Computed values

gas-phase dissociation Ir(C5Me5)(cod) → Ir(cod) + C5Me5, cod: 1,5-cyclooctadiene by B2GP-PLYP-D3(BJ)//ωB97X-D3(BJ) (remark: not checked against measurements) → BDE(0 K) 5.46 eV
RuAl(110) slab, initially bare, with S surface coverage of 1.0 atoms per square nanometre, 1.00 nm² cell by r²SCAN+rVV10 (remark: r2SCAN+rVV10's magnetism here may be an artefact) → initial-state mean Bader charge of the surface ruthenium atoms that go on to bond 1 added S -1.83 e, mean QTAIM (Bader) atomic charge of surface Ru in the modified surface, 1 added S attached -1.40 e, average initial length of the Ru–Al back bonds left unbroken by the modification, for surface Ru atoms that bond to 1 added S 2.577 Å, mean bond distance from surface Ru carrying 1 added S to its back-bonded Al neighbors, intact bonds, after modification 2.625 Å
the aqueous equilibrium [Mn(H2O)6]²⁺ + C6H5N3 ⇌ [Mn(C6H5N3)(H2O)5]²⁺ + H2O, ligand, in any protonation state: benzotriazole by r²SCAN-D4/SMD//B3LYP-D4 with no outer waters (remark: the same calculation in ωB97M-V/SMD missed its lab check; the method's mean absolute error on like measurements is 8.8 log units) → log10 of the stability constant at 25 °C -0.6
a-Al₂O₃ slab with 7.2 surface OH per nm², reaction O-[C4H12NSi]* + HfCl4 → O-HfCl3* + [C4H12NSi]Cl at a full inhibitor layer of bis(dimethylamino)dimethylsilane (bound by SiMe2(NMe2)2 + H* → SiC4H12N* + C2H7N; 1.8 per nm²), 1.11 nm² cell, gas at 10 Pa by transition-state theory on optB88-vdW//r²SCAN+rVV10 (remark: not checked against measurements; an unconfirmed saddle; one patch of a glass that a learned potential made; the slab has a lower form; with estimated vibrations) → log10 of the rate constant from the adsorbed state in s⁻¹ at 250 °C -5.7